Calculated properties

| Crystal | Space group | Case | Method | Result |
|---|---|---|---|---|
| HfZrSn2S8 | P2/m | - | r²SCAN+D3(BJ) | length of lattice vector a 6.386 Å; lattice constant b 3.641 Å; cell parameter along the c axis 11.81 Å; ρ_calc 4.618 g/cc; mean distance to the closest neighbouring atom 2.547 Å; conventional unit cell angle β 91.39 ° |
| CsRbS2 | Imm2 | Se substituting for S, 6.25% Se | HSE06 | length of lattice vector a 5.139 Å; lattice constant b 7.217 Å; cell parameter along the c axis 8.893 Å; average nearest-neighbor distance at the doped site 2.251 Å; change in average atomic volume 0.876 % |
| Pt3TeS3Se2 | P3m1 | Sb substituting for S (site 1 of 3), 1 in 12 | r²SCAN+D3(BJ) | length of lattice vector a 3.712 Å; cell parameter along the c axis 15.33 Å; average distance from the impurity site to the 3 nearest atoms 2.642 Å; change in average atomic volume 1.220 % |
| Cu7GaSi2 | I4/mmm | - | r2SCAN | length of lattice vector a 3.990 Å; cell parameter along the c axis 16.49 Å; ρ_calc 7.220 g/cc; mean distance to the closest neighbouring atom 2.394 Å; minimum interatomic distance 2.349 Å |
| Ti2MoCu | Fm-3m | - | r2SCAN | length of lattice vector a 6.197 Å; ρ_calc 7.123 g/cc; mean distance to the closest neighbouring atom 2.683 Å; minimum interatomic distance 2.683 Å |
| Ge11Si | C2 | - | r2SCAN | length of lattice vector a 12.64 Å; lattice constant b 5.645 Å; cell parameter along the c axis 8.004 Å |
| TiIrCoGe | I-4m2 | - | r2SCAN | length of lattice vector a 3.873 Å; cell parameter along the c axis 7.090 Å |
| NbMo | Pm-3m | Hf substituting for Nb, 6.25% Hf | r2SCAN | length of lattice vector a 3.224 Å; average distance from the impurity site to the 8 nearest atoms 2.825 Å; change in average atomic volume 0.409 % |